Fe3Al2Si4 [Cmcm, no. 63], (113) facet, without spin polarization | r²SCAN | surface energy per unit area 1.9 J/m²